First-principles data

Crystal, Symmetry, System, Functional, Remark, Result
ZrCu5, P6/mmm, "point defect V_{Cu}^× (8-fold site), Cu-rich case, periodic cell with 36 atoms", PET-MAD-S 1.6 (machine-learned potential), -, defect formation energy 1.25 eV
L12 Pt3Al, -, -, PBEsol, -, Poisson's ratio (Hill average) 0.315; longitudinal speed of sound in a polycrystal 4.761 km/s; transverse speed of sound in a polycrystal 2.477 km/s; elastic Debye temperature 338.1 K
HfZr2N3, P-6m2, "neutral N vacancy (site 3 of 3), 48-atom cell", HISS, -, density of states within about 0.4 eV of the Fermi level 0.212 states/eV per atom
Ga4AlN2P3(11-20) surface, R3m, 7.2 Å thick, LDA, -, ionization potential 5.62 eV
SnGeSeTe, R3m, "(11-20) surface, 8.4 Å film", HSE06@PBE, -, calculated smallest direct gap 1.343 eV
MgRhSi2(010) surface, Cmcm, 8.9 Å thick, HSE06, -, work function 3.53 eV
CuAgIn2Sn2Se8, Imm2, -, PET-OMAD-S (machine-learned potential), -, shear modulus (Hill average) 19.29 GPa; Young's modulus (Hill average) 52.34 GPa; highest zone-centre vibration of the computed cell 225.3 cm⁻¹; energy of mixing from CuInSnSe4 and AgInSnSe4 in the Imma structure 6.909 meV/atom; Poisson's ratio (Hill average) 0.357; longitudinal speed of sound in a polycrystal 3.761 km/s
MgPdF4, -, "(010) film, about 13 Å thick ({110} on the underlying tetragonal axes), with Cl for the outermost F", SG4, -, work function 6.98 eV
MgSc2InN, P4/mmm, "neutral Sc-on-Mg antisite, 30-atom cell", HSE12+SOC, -, density of states within about 0.4 eV of the Fermi level 0.176 states/eV per atom
LaLuNi2Sn, Cmmm, -, PET-OMat-S (machine-learned potential), -, transverse speed of sound in a polycrystal 1.869 km/s; elastic Debye temperature 227.6 K
ZrRhCuIn, F-43m, "(110) surface, 4.5 Å film", r²SCAN, -, work function 4.03 eV
Y2Au2Bi(100) surface, P4/mbm, 7.9 Å thick, HSE12, -, density of states within about 0.2 eV of the Fermi level 0.587 states/eV per atom
TiNbVSn, F-43m, -, r²SCAN, doubtful, net moment 0.00 μB per atom
C11b MoGe2, -, "point defect Mn_{Ge}, doped with 10% manganese", PBEsol+DMFT, -, largest lasting moment of a d shell in the paramagnet 3.415 μB; largest instantaneous moment of a d shell 3.611 μB
BaZrAs2O8, C2/m, "point defect Ge_{As}, sublattice concentration 1/8", MACE-MPA-0+D3(BJ) (machine-learned potential), -, substitution energy -0.13 eV
Hf3InN, Cmcm, "point defect V_{Hf}^× (15-fold site), 30-atom simulation cell", r²SCAN, -, density of states within about 0.4 eV of the Fermi level 0.504 states/eV per atom
CrMnO4, Cmcm, "Sc substituting for Cr, 1 in 6", TM, not the ground state, net spin moment of the cell 27 μB; largest spin moment on one atom 3.863 μB
MnCuZn6, P4/mmm, "neutral Cu vacancy, 32-atom cell", r²SCAN, -, mean outward shift of the defect site's first shell of neighbours -0.038 Å; largest shift of a host atom 0.090 Å
Pb8S4Te3Se, -, sheet, LDA, doubtful: it includes the strain energy of another functional's geometry, energy of formation -0.29 eV per atom
Mn3Ge, P6_3/mmc, -, PBEsol+DMFT, -, largest lasting moment of a d shell in the paramagnet 1.548 μB; largest instantaneous moment of a d shell 2.431 μB
VSnS4, Pmn2_1, -, r²SCAN+D3(BJ), -, net moment 0.17 μB per atom
CaPb2Br6, -, two-dimensional (2D) nanosheet, LDA, -, ionization potential 7.06 eV
Ta4AuC2As(11-20) surface, P-6m2, 8.1 Å thick, PBEsol, -, work function 4.21 eV
ScRhAu2(100) surface, I4/mmm, 5.8 Å thick, HSE12, -, work function 4.39 eV